Simulation summary

## IrAlSi in Pmn2_1, orthorhombic
DFT (r2SCAN) results
mean Bader charge (Ir): -2.97 e
mean Bader charge (Al): 2.06 e
mean Bader charge (Si): 0.91 e

## apatite-type NaSr3Gd(PO4)3F
DFT (r2SCAN) results
mean Bader charge (Na): 0.90 e
mean Bader charge (Sr): 1.69 e
mean Bader charge (Gd): 2.27 e
mean Bader charge (P): 3.86 e
mean Bader charge (O): -1.58 e
mean Bader charge (F): -0.86 e

## Eu2TeI2 in R-3m, rhombohedral
r2SCAN+rVV10 results
mean Bader charge (Eu): 1.43 e
mean Bader charge (Te): -1.41 e
mean Bader charge (I): -0.73 e

## La2CoPd3Ge4 in P4mm, tetragonal
DFT (r2SCAN) results
mean Bader charge (La): 1.58 e
mean Bader charge (Co): -0.42 e
mean Bader charge (Pd): -0.68 e
mean Bader charge (Ge): -0.17 e

## Sc2NiZn in P4/mmm, tetragonal
DFT (r2SCAN) results
mean Bader charge (Sc): 1.47 e
mean Bader charge (Ni): -1.61 e
mean Bader charge (Zn): -1.33 e

## Y3Zn7Ga4 in C2/m, monoclinic
DFT (r2SCAN) results
mean Bader charge (Y): 1.62 e
mean Bader charge (Zn): -0.32 e
mean Bader charge (Ga): -0.66 e

## GaMo3Te3 in P6_3/m, hexagonal
r2SCAN+rVV10 results
mean Bader charge (Ga): 0.50 e
mean Bader charge (Mo): 0.46 e
mean Bader charge (Te): -0.63 e

## CaPd2Al in Pmmn, orthorhombic
DFT (r2SCAN) results
mean Bader charge (Ca): 1.43 e
mean Bader charge (Pd): -1.49 e
mean Bader charge (Al): 1.56 e

## FrPaCl6 in R-3m
r2SCAN+rVV10 results
mean Bader charge (Fr): 0.93 e
mean Bader charge (Pa): 2.66 e
mean Bader charge (Cl): -0.60 e

## YAu2Sn in Fm-3m
DFT (r2SCAN) results
mean Bader charge (Y): 1.79 e
mean Bader charge (Au): -1.04 e
mean Bader charge (Sn): 0.28 e

## NiCuZnAl in P4mm, tetragonal
DFT (r2SCAN) results
mean Bader charge (Ni): -1.21 e
mean Bader charge (Cu): -0.74 e
mean Bader charge (Zn): 0.17 e
mean Bader charge (Al): 1.78 e

## ScPdAg2 in Pmmn
DFT (r2SCAN) results
mean Bader charge (Sc): 1.62 e
mean Bader charge (Pd): -0.86 e
mean Bader charge (Ag): -0.38 e